Computed values

We ran rev-vdW-DF2 on cleavage of SiH2I2* into SiH2I* + I* on a NbSi2(10-12) slab terminated by Si and pre-covered by 7.8 CH3 per nm² (surface cell area 1.53 nm²) (remark: this method missed its lab check on clean surfaces' barriers; the surface itself rearranges; an adsorbed state may be short-lived; it may split as it lands; the saddle has no imaginary mode on a rigid slab; the layer rearranges into a higher form than its reference, and a lower one may exist; may include a further rebuilding of the surface; an earlier saddle may be higher) and found that its barrier height from the adsorbed reactant to the transition state is 0.86 eV.